{"formula": "SiO2", "sg": "Ibam", "case": "-3.6% biaxial strain in the (010) plane", "xc": "GGA-PBEsol", "static dielectric constant": 4.7, "measured": "unstrained SiO2 (amorphous, fused silica): static permittivity = 3.78"}
{"formula": "KH2N", "sg": "P2_1/m, no. 11", "xc": "r2SCAN+D4", "static dielectric constant": 11.1}
{"formula": "K2TeO3", "sg": "P321, no. 150", "xc": "r2SCAN+D3(BJ)", "static dielectric constant": 6.4}
{"formula": "SnBaS2", "sg": "P2_1/m, no. 11", "xc": "r2SCAN meta-GGA", "remark": "doubtful", "static dielectric constant": 37.3}
{"formula": "ordered In0.4Ga0.4Al0.2P", "sg": "Imm2, no. 44", "xc": "r2SCAN meta-GGA", "static dielectric constant": 11.6}
{"formula": "Sr3Ga3Ge2SbO14", "sg": "P321", "case": "+3% biaxial strain in the (0001) plane, other dimensions held", "xc": "r2SCAN+D3(BJ)", "static dielectric constant": 13.8}
{"formula": "CuNbO3", "sg": "C2/m", "case": "+1.6% biaxial strain in the (001) plane", "xc": "r2SCAN meta-GGA", "remark": "doubtful", "static dielectric constant": 18.2}
{"formula": "TaNO", "sg": "I4_1md, no. 109", "xc": "r2SCAN meta-GGA", "static dielectric constant": 31.7}
{"formula": "orthorhombic perovskite ZrSrO3", "sg": "Pnma, no. 62", "xc": "r2SCAN meta-GGA", "static dielectric constant": 35.5, "measured": "static permittivity = 30 (ceramic, at 7 GHz)"}
{"formula": "BaIn2O4", "sg": "Fd-3m", "case": "at 6 GPa", "xc": "GGA-PBEsol", "static dielectric constant": 10.3}
{"formula": "ZnBa2H6", "sg": "P-3m1, no. 164", "case": "(0001) in-plane biaxial strain of +1.2%", "xc": "r2SCAN+D4", "static dielectric constant": 15.8}
{"formula": "LaNbO4", "sg": "I41/a", "case": "-3% uniaxial strain along [001]", "xc": "r2SCAN meta-GGA", "static dielectric constant": 17.2, "measured": "unstrained LaNbO4 (C2/c): static permittivity = 19.3 (microwave dielectric ceramic)"}